{"compound": "orthorhombic Rh₄Si₃As", "space_group": "Cmc2₁", "system": "(100) surface plane", "method": "r2SCAN", "E_vac − EF [eV]": 4.88}
{"compound": "wurtzite boron nitride", "system": "temperature: 300, grain: 20", "method": "r2SCAN+rVV10", "lattice thermal conductivity along the most conductive direction at 300 K (BTE, r2SCAN) [W/m·K]": 694.28, "lattice contribution to the thermal conductivity at 300 K (directional average, single isotope per element, r2SCAN + BTE) [W/m·K]": 1312.15, "τ_4ph⁻¹/τ_tot⁻¹ for heat-carrying modes (r2SCAN-BTE, T = 300 K) [%]": 1.0, "Λ50 at 300 K (phonon BTE, r2SCAN) [nm]": 283.3, "lattice thermal conductivity κa at 300 K from r2SCAN BTE calculations [W/m·K]": 694.28, "κph(300 K) parallel to b from the Peierls–Boltzmann equation at the r²SCAN level [W/m·K]": 694.28, "measured": "BN (h-BN, P63/mmc): thermal conductivity 602 W/(m K) (in the basal plane, 298 K, trilayer, uncertainty 247)"}